I4₁/amd Sn(100)/Cmc2₁ Si₂N₂O(100) stack / r2SCAN+rVV10 with HSE06 band edges (remark: this method failed a lab check: a barrier's change between two metals on one substrate) / n-SBH 3.72 eV / p-SBH 2.93 eV
Ni₄B₃ contact on BeTe(001) / r2SCAN with HSE06 band edges (remark: this method failed its lab check) / n-SBH 1.55 eV / p-SBH 0.86 eV
Zn-on-Al or Zn-on-Ga substitutional defect at the interface of Al₀.₂₅Ga₀.₇₅N on (0001) GaN, 2.85×10¹⁴ cm⁻² / r2SCAN / ΔE (substituting for Al in bulk Al₀.₂₅Ga₀.₇₅N, relative to the main interface site) 0.07 eV
Fe(110) on Ga2O3(0001) (corundum structure) / r2SCAN+rVV10 (remark: this method failed a lab check: a work of adhesion's change between two substrates) / interfacial work of separation 1.75 J m⁻² / W_adh (upper limit 2 × metal surface energy) 1.75 J m⁻² / Young's contact angle 113 degrees
amorphous SiO2/largely crystalline HfO2 with an oxide layer of 75% Tb and 25% Ca / r2SCAN (remark: a learned potential made the glass) / change in threshold voltage -0.544 V / added thickness 2.446 Å / energy relative to the crystalline oxide, normalised per cation -0.247 eV
Cu₃Au(111)/NiSi₂(110) (fluorite type) interface / r2SCAN+rVV10 / interfacial work of separation 2.71 J m⁻² / W_adh (upper limit 2 × metal surface energy) 2.71 J m⁻² / Young's contact angle 48 degrees / interfacial separation 1.96 Å
Ir(001)/Si-terminated La₂SiO₅(010) (X1 oxyorthosilicate type) interface / r2SCAN+rVV10 / interfacial separation 1.98 Å
F-43m AlP(110)/P4₂/mnm ZnF₂(110) / r2SCAN+rVV10 / interfacial work of separation 1.54 J m⁻² / minimum atom–atom distance between film and substrate 1.73 Å / interfacial dipole shift -0.38 eV
C2/c V₂Se₉(110)/F-43m ZnS(110) / r2SCAN+rVV10 / interfacial work of separation 0.30 J m⁻² / minimum atom–atom distance between film and substrate 2.45 Å / interfacial dipole shift -0.36 eV
P-42₁m AgYTe₂(100)/R-3c Ga₂O₃(10-11) interface / r2SCAN+rVV10 with HSE06 band edges / valence-band edge of AgYTe₂ above that of Ga₂O₃ 3.93 eV / conduction-band edge of AgYTe₂ above that of Ga₂O₃ 0.73 eV
P-31m CaSb₂O₆(10-11)/P6₃mc ZnO(10-10) / r2SCAN+rVV10 / interfacial work of separation 1.24 J m⁻² / minimum atom–atom distance between film and substrate 1.97 Å / interfacial dipole shift 0.47 eV
F-43m AlAs(110)/P-4m2 AlInAs₂(100) [zincblende (110)] interface, fit 3 / r2SCAN+rVV10 with HSE06 band edges (remark: this method missed its lab check) / valence-band edge of AlAs above that of AlInAs₂ -0.47 eV / conduction-band edge of AlAs above that of AlInAs₂ 0.11 eV
TiN(001) on Li3PO4(110) (lithiophosphate structure) / r2SCAN+rVV10 / interfacial separation 2.02 Å
R-3m Pt₃Te₄(0001)/C2/m MnPS₃(001) / r2SCAN+rVV10 / minimum atom–atom distance between film and substrate 3.51 Å / interfacial dipole shift 0.10 eV
amorphous ZrO₂–Ba interface / r2SCAN with HSE06 band edges (remark: a learned potential made the glass; doubtful) / p-SBH 4.32 eV
Se substituting for Si at the Si(001)/SiO₂ interface (abrupt model), 1.69×10¹⁴ cm⁻² / r2SCAN (remark: another sort of site lies lower; energies inside the oxide are probably several eV too high; a lone dopant may differ; an idealized interface; this method failed its lab check) / ΔE (substituting for O in bulk SiO₂, relative to the main interface site) -0.86 eV / ΔE (substituting for Si in bulk SiO₂, relative to the main interface site) 7.54 eV
Cu₃Au(111)/Ta₂O₅(110) (B-type pentoxide type) interface / r2SCAN+rVV10 with HSE06 band edges / n-SBH 2.00 eV
TaSi₂ contact on Si(001), with interfacial Au / r2SCAN with HSE06 band edges (remark: this method failed its lab check) / n-SBH 0.63 eV / p-SBH 0.49 eV
P4/mmm SrNb₄O₆(001)/R3m InSe(0001) / r2SCAN+rVV10 / minimum atom–atom distance between film and substrate 3.00 Å / interfacial dipole shift -2.48 eV
Ti₃Pt₅ contact on 3C-SiC(001) / r2SCAN with HSE06 band edges (remark: this method failed its lab check) / n-SBH 0.65 eV / p-SBH 1.57 eV
Pm-3m CuAu3(110) on R-3c AlF3(10-14) / r2SCAN+rVV10 with HSE06 band edges (remark: this method failed a lab check: a barrier's change between two metals on one substrate) / n-SBH 2.97 eV / p-SBH 7.78 eV
P6/mmm YSi₂(10-11)/P-6m2 WC(10-11) / r2SCAN+rVV10 / interfacial work of separation 3.41 J m⁻² / minimum atom–atom distance between film and substrate 2.47 Å / contact potential V_c -0.08 eV
Fm-3m ThN(111)/P6₃/mmc MoTe₂(0001) / r2SCAN+rVV10 (remark: this method failed a lab check: work of separation) / interfacial work of separation 1.52 J m⁻²
Mo₀.₂₅W₀.₇₅Se₂/MoSeTe van der Waals heterostructure / r2SCAN+rVV10 with HSE06 band edges (remark: this method failed a lab check: barrier for holes) / valence-band edge of MoSeTe above that of Mo₀.₂₅W₀.₇₅Se₂ 0.320 eV
Fm-3m Co₂FeAl(111)/Fm-3m CaF₂(111) stack / r2SCAN+rVV10 with HSE06 band edges (remark: this method failed a lab check: a barrier's change between two metals on one substrate) / n-SBH 2.23 eV / p-SBH 7.27 eV
I4₁/amd CaCrO₄(110)/P6₃mc ZnO(10-10) / r2SCAN+rVV10 / interfacial work of separation 0.72 J m⁻² / minimum atom–atom distance between film and substrate 1.99 Å / interfacial dipole shift -0.04 eV
Cmcm YSi(010) on Fddd TiGe2(010) / r2SCAN+rVV10 / interfacial work of separation 2.16 J m⁻² / minimum atom–atom distance between film and substrate 2.47 Å / contact potential V_c -2.19 eV
P6/mmm YB2(11-20) on Pm-3m ScAl3(100) / r2SCAN+rVV10 / interfacial work of separation 2.65 J m⁻² / minimum atom–atom distance between film and substrate 2.21 Å / contact potential V_c -1.41 eV
Pm-3m CsBr(110)/Fm-3m BaSe(100) / r2SCAN+rVV10 / interfacial work of separation 0.29 J m⁻² / minimum atom–atom distance between film and substrate 3.51 Å / interfacial dipole shift -0.21 eV
P6/mmm AlB2(10-11) on Fddd Sc2Te3(001) / r2SCAN+rVV10 with HSE06 band edges (remark: this method failed a lab check: a barrier's change between two metals on one substrate) / n-SBH 0.11 eV / p-SBH 0.22 eV
P-4m2 InGaSb₂(100) [zincblende (110)]/P4₂/mnm NiF₂(100) / r2SCAN+rVV10 / interfacial work of separation 0.71 J m⁻² / minimum atom–atom distance between film and substrate 2.09 Å / interfacial dipole shift -0.99 eV
P-4m2 HgCdTe₂(100) [zincblende (110)]/P4₂/nmc Zn₃P₂(100) / r2SCAN+rVV10 / interfacial work of separation 0.62 J m⁻² / minimum atom–atom distance between film and substrate 2.50 Å / interfacial dipole shift -0.32 eV